| compound | space group | theory | calculated band gap [eV] | experimental value |
|---|---|---|---|---|
| orthorhombic In3AlN2Sb2 | Pmm2 | HSE06 | 0.0 | - |
| monoclinic Nb2CSTe | Cm | HSE03 | 0.0 | - |
| β-Si3N4 | P63/m | GFN1-xTB (tight binding) | 4.9 | Si3N4 (amorphous): band gap 5.0 eV (298 K) |
| triclinic CsRb5Au2C8N8 | P1 | HSE06 | 5.6 | - |